{"formula": "monoclinic IrCoTe4", "sg": "P2/m", "xc": "r2SCAN+rVV10", "permittivity at 633 nm (ε1)": 3.4, "permittivity at 633 nm (ε2)": 18}
{"formula": "orthorhombic BiAu4Sb", "sg": "Amm2", "xc": "DFT (r2SCAN)", "permittivity at 633 nm (ε1)": -10, "permittivity at 633 nm (ε2)": 24}
{"formula": "cubic Nb3GaBa4O12", "sg": "Im-3m", "xc": "DFT (r2SCAN)", "permittivity at 633 nm (ε1)": 2.8, "permittivity at 633 nm (ε2)": 0.16}
{"formula": "Zr3SnN2", "sg": "P63/mmc", "xc": "DFT (r2SCAN)", "permittivity at 633 nm (ε1)": -6.6, "permittivity at 633 nm (ε2)": 28}
{"formula": "rhombohedral GaAg2Sr4", "sg": "R-3m", "xc": "DFT (r2SCAN)", "permittivity at 633 nm (ε1)": -8.4, "permittivity at 633 nm (ε2)": 6.8}
{"formula": "Zr2Ir4Zn3", "sg": "C2/m", "xc": "DFT (r2SCAN)", "permittivity at 633 nm (ε1)": 6.3, "permittivity at 633 nm (ε2)": 21}
{"formula": "monoclinic Ga5Ag7", "sg": "C2/m", "xc": "DFT (r2SCAN)", "permittivity at 633 nm (ε1)": -19, "permittivity at 633 nm (ε2)": 20}
{"formula": "hexagonal Mg6Ca2Ge3", "sg": "P-62m", "xc": "DFT (r2SCAN)", "permittivity at 633 nm (ε1)": 11, "permittivity at 633 nm (ε2)": 18}
{"formula": "tetragonal InNi5V", "sg": "P4/mmm", "xc": "DFT (r2SCAN)", "permittivity at 633 nm (ε1)": -9.3, "permittivity at 633 nm (ε2)": 45}
{"formula": "hexagonal Zn4NaSb3", "sg": "P63/mmc", "xc": "DFT (r2SCAN)", "permittivity at 633 nm (ε1)": 18, "permittivity at 633 nm (ε2)": 5.8}
{"formula": "hexagonal Rh9Y2B6", "sg": "P6/mmm", "xc": "DFT (r2SCAN)", "permittivity at 633 nm (ε1)": 1.1, "permittivity at 633 nm (ε2)": 19}
{"formula": "tetragonal BiAg2Mg3", "sg": "P4/mmm", "xc": "DFT (r2SCAN)", "permittivity at 633 nm (ε1)": -28, "permittivity at 633 nm (ε2)": 18}
{"formula": "orthorhombic Ga4IrNiY2", "sg": "Amm2", "xc": "DFT (r2SCAN)", "permittivity at 633 nm (ε1)": 2.2, "permittivity at 633 nm (ε2)": 21}
{"formula": "tetragonal Zn4PtPd15", "sg": "P4/mmm", "xc": "DFT (r2SCAN)", "permittivity at 633 nm (ε1)": -12, "permittivity at 633 nm (ε2)": 17}
{"formula": "hexagonal In2Mg3Ba", "sg": "P63/mmc", "xc": "DFT (r2SCAN)", "permittivity at 633 nm (ε1)": -12, "permittivity at 633 nm (ε2)": 19}
{"formula": "tetragonal La2Pt4Ge3Bi", "sg": "P-4m2", "xc": "DFT (r2SCAN)", "permittivity at 633 nm (ε1)": -2.7, "permittivity at 633 nm (ε2)": 13}
{"formula": "Ra3Mg2As4", "sg": "C2/m", "xc": "r2SCAN+rVV10", "permittivity at 633 nm (ε1)": 12, "permittivity at 633 nm (ε2)": 2.8}
{"formula": "orthorhombic RhHfY", "sg": "Imma", "xc": "DFT (r2SCAN)", "permittivity at 633 nm (ε1)": 1.0, "permittivity at 633 nm (ε2)": 22}
{"formula": "tetragonal AlGa14Ag", "sg": "P4/mmm", "xc": "DFT (r2SCAN)", "permittivity at 633 nm (ε1)": -59, "permittivity at 633 nm (ε2)": 20}
{"formula": "cubic Zn3Ru2", "sg": "P4132", "xc": "DFT (r2SCAN)", "permittivity at 633 nm (ε1)": 8.7, "permittivity at 633 nm (ε2)": 32}
{"formula": "Ti8CuAg3", "sg": "P4/mmm", "xc": "DFT (r2SCAN)", "permittivity at 633 nm (ε1)": -1.4, "permittivity at 633 nm (ε2)": 29}
{"formula": "hexagonal Ni2La", "sg": "P6/mmm", "xc": "DFT (r2SCAN)", "permittivity at 633 nm (ε1)": 1.2, "permittivity at 633 nm (ε2)": 25}
{"formula": "rhombohedral V4C3", "sg": "R-3m", "xc": "DFT (r2SCAN)", "permittivity at 633 nm (ε1)": 0.00, "permittivity at 633 nm (ε2)": 28}
{"formula": "Ru2GeSi", "sg": "P4/mmm", "xc": "DFT (r2SCAN)", "permittivity at 633 nm (ε1)": 5.7, "permittivity at 633 nm (ε2)": 15}
{"formula": "orthorhombic MoTiB4", "sg": "Immm", "xc": "DFT (r2SCAN)", "permittivity at 633 nm (ε1)": -15, "permittivity at 633 nm (ε2)": 21}
{"formula": "NiRh2ZnC", "sg": "P4/mmm", "xc": "DFT (r2SCAN)", "permittivity at 633 nm (ε1)": -4.3, "permittivity at 633 nm (ε2)": 25}
{"formula": "orthorhombic SnCaSb", "sg": "Cmcm", "xc": "r2SCAN+rVV10", "permittivity at 633 nm (ε1)": -12, "permittivity at 633 nm (ε2)": 21}
{"formula": "BaRhPdSb2", "sg": "P4/nmm", "xc": "DFT (r2SCAN)", "permittivity at 633 nm (ε1)": -3.7, "permittivity at 633 nm (ε2)": 5.7}
{"formula": "orthorhombic RhNi2B", "sg": "Cmcm", "xc": "DFT (r2SCAN)", "permittivity at 633 nm (ε1)": -12, "permittivity at 633 nm (ε2)": 21}
{"formula": "tetragonal AgPd2Y3", "sg": "P4/mmm", "xc": "DFT (r2SCAN)", "permittivity at 633 nm (ε1)": -6.0, "permittivity at 633 nm (ε2)": 7.4}
{"formula": "orthorhombic InPt9La2", "sg": "Cmmm", "xc": "DFT (r2SCAN)", "permittivity at 633 nm (ε1)": -4.2, "permittivity at 633 nm (ε2)": 26}
{"formula": "hexagonal InSc3", "sg": "P63/mmc", "xc": "DFT (r2SCAN)", "permittivity at 633 nm (ε1)": -2.5, "permittivity at 633 nm (ε2)": 15}